First-principles data

- Ba2Pb(AsO4)2 (space group R-3m), (10-11) surface: PBEsol ionisation energy 5.04 eV
- (221)-oriented NbRu2Be surface (space group #225): r2SCAN surface energy σ 2.84 J/m2
- (10-13)-oriented Sc3Bi2Te surface (space group #164): r2SCAN surface energy σ 0.54 J/m2
- Ti2TcOs (space group Fm-3m), (110) surface: r2SCAN+rVV10 vacuum work function 4.64 eV